Simulation summary

crystal  symmetry  system  functional  result
CSi7  Cm  +0.75% biaxial strain in the (001) plane  GFN1-xTB (tight binding)  volume per atom 19 A^3/atom
HfS2  -  sheet  PBE  average two-dimensional elastic modulus E2D 77.63 N/m
palmierite-type Ba3Nb2O8  R-3m  +1.5% uniaxial strain along [1-100]  MACE-MPA-0 (machine-learned potential)  strain energy 0.050 meV atom⁻¹; uniaxial stress σ (positive in tension) 0.234 GPa
IrSn2  Fm-3m, #225  under 3 GPa  PBEsol  lowest optical phonon frequency at Γ (imaginary shown as negative) 154.3 1/cm
TiV3O8  Cm  -1.2% biaxial strain in the (001) plane  r2SCAN  net spin moment 0.2 μB/atom
In4SrP2  R-3m  on the lattice of Li4SrP2  LDA  density of electronic states g(E) within roughly 0.2 eV on either side of the Fermi level 0.660 states/eV per atom
Li3Mn5O12Tl4  C2/m, #12  -  PBE+U  maximum spin magnetic moment on a single atom 4.580 Bohr magnetons
TiO2  P3121  -  GFN1-xTB (tight binding)  energy relative to the rutile phase 120.1 meV atom⁻¹